DFT results

Within r2SCAN, nickel(II) titanate (space group R3c, rhombohedral) is found to have a lowest optical vibration at Γ of 200 cm⁻¹. TiNiLa₂O₆ (space group P1̄, triclinic) was studied in r2SCAN+U, with HSE06's ε∞, where its static dielectric constant equals 53.5.